Relaxed structures from a DFT study of an adlayer of acac on Al-terminated NiAl(100)

They can include metastable forms and reference structures, such as a clean host or a free molecule. Learned potentials proposed many of the starting structures, and made any amorphous part.

A slab (Al48C25H35Ni36O10), relaxed in rev-vdW-DF2 with the first 48 atoms held:
154
Lattice="10.3862 0 0 -3.9947 9.5872 0 0 0 27.5" pbc="T T F"
Al 1.997 0.4 6
Al 5.992 1.198 6
Al -0.399 1.997 6
Al 3.595 2.796 6
Al 7.59 3.595 6
Al 1.198 4.394 6
Al 5.193 5.193 6
Al -1.198 5.992 6
Al 2.796 6.791 6
Al 6.791 7.59 6
Al 0.399 8.389 6
Al 4.394 9.188 6
Ni 0 0 7.44
Ni 3.995 0.799 7.44
Ni 7.989 1.598 7.44
Ni 1.598 2.397 7.44
Ni 5.593 3.196 7.44
Ni -0.799 3.995 7.44
Ni 3.196 4.794 7.44
Ni 7.19 5.593 7.44
Ni 0.799 6.392 7.44
Ni 4.794 7.19 7.44
Ni -1.598 7.989 7.44
Ni 2.397 8.788 7.44
Al 1.997 0.4 8.881
Al 5.992 1.198 8.881
Al -0.399 1.997 8.881
Al 3.595 2.796 8.881
Al 7.59 3.595 8.881
Al 1.198 4.394 8.881
Al 5.193 5.193 8.881
Al -1.198 5.992 8.881
Al 2.796 6.791 8.881
Al 6.791 7.59 8.881
Al 0.399 8.389 8.881
Al 4.394 9.188 8.881
Ni 0 0 10.321
Ni 3.995 0.799 10.321
Ni 7.989 1.598 10.321
Ni 1.598 2.397 10.321
Ni 5.593 3.196 10.321
Ni -0.799 3.995 10.321
Ni 3.196 4.794 10.321
Ni 7.19 5.593 10.321
Ni 0.799 6.392 10.321
Ni 4.794 7.19 10.321
Ni -1.598 7.989 10.321
Ni 2.397 8.788 10.321
Al 1.984 0.402 11.711
Al 6.006 1.19 11.731
Al 3.555 2.789 11.698
Al 7.587 3.613 11.742
Al 1.186 4.383 11.733
Al -1.188 5.973 11.731
Al 2.844 6.815 11.713
Al 4.406 9.176 11.748
Al -0.43 1.986 11.754
Al 5.225 5.218 11.762
Al 6.787 7.591 11.752
Al 0.398 8.393 11.782
Ni 4.04 0.828 13.131
Ni 5.529 3.159 13.053
Ni 0.903 6.404 13.111
Ni -1.635 7.986 13.081
Ni 2.423 8.808 13.107
Ni 7.951 1.583 13.2
Ni 1.469 2.357 13.247
Ni 3.217 4.82 13.167
Ni -0.821 3.967 13.255
Ni 4.895 7.215 13.312
Ni 6.38 9.572 13.26
Ni 7.255 5.659 13.351
Al 2.105 0.363 14.431
Al 3.481 2.824 14.444
Al 7.487 3.533 14.5
Al 1.22 4.426 14.533
Al -1.033 6.166 14.483
Al 2.851 6.826 14.509
Al 5.187 5.146 14.614
Al 4.344 9.235 14.572
Al -0.399 1.975 14.786
Al 6.827 7.625 14.851
Al 5.697 1.418 14.98
H -1.273 4.284 15.869
O 4.234 2.35 16.026
O 6.799 2.716 16.048
O -2.327 9.07 15.994
O 5.559 0.012 16.217
O -0.325 6.547 16.2
O 1.297 4.237 16.259
O 2.492 7.183 16.325
Al 0.814 7.931 16.426
C 5.186 4.573 16.544
C 4.01 9.191 16.523
O -0.404 1.865 16.609
H 7.838 5.296 16.672
O 6.482 7.052 16.658
C -1.624 4.727 16.819
C 4.627 3.267 17.034
H 2.099 1.831 17.088
C 6.111 3.471 17.071
H 4.876 9.538 17.081
H 5.023 5.407 17.22
C 3.242 8.092 17.178
C 2.671 9.484 17.156
C -0.502 5.565 17.318
C -2.334 9.378 17.276
H 3.478 0.8 17.502
H 8.611 3.887 17.471
C 0.776 4.636 17.494
C 2.413 0.965 17.687
H 2.79 5.265 17.785
C -0.213 2.28 17.869
C 6.735 7.419 17.874
O 0.304 8.246 18.099
C -2.97 8.583 18.191
H 5.778 1.443 18.302
H 2.838 3.225 18.256
C 0.317 3.449 18.288
C 1.845 5.365 18.311
H 7.592 2.738 18.432
C 3.92 3.199 18.367
C 6.798 3.485 18.43
H 1.616 6.415 18.417
C 6.381 0.557 18.474
H 4.048 6.599 18.511
C 3.637 7.604 18.544
C -0.774 6.221 18.631
H 9.393 0.396 18.697
H 7.247 4.441 18.683
H 2.259 1.173 18.75
H 4.186 2.301 18.943
H 5.714 5.758 18.911
H 4.4 8.283 18.936
H 7.296 0.842 18.994
C 9.756 1.369 19.024
H 4.203 4.071 18.97
C -0.338 7.445 18.967
C 6.386 6.593 19.09
H 1.804 9.479 19.12
H 6.109 3.224 19.242
H -2.859 8.837 19.24
H 1.944 4.963 19.33
H 2.804 7.608 19.261
H 0.361 3.575 19.372
H -1.2 5.572 19.397
H 7.327 6.206 19.503
H 8.974 1.853 19.627
H 0.219 1.197 19.7
H 5.958 7.245 19.863
C -0.453 8.018 20.349
H -0.847 9.047 20.316
H 0.545 8.078 20.816
H -1.098 7.403 20.991
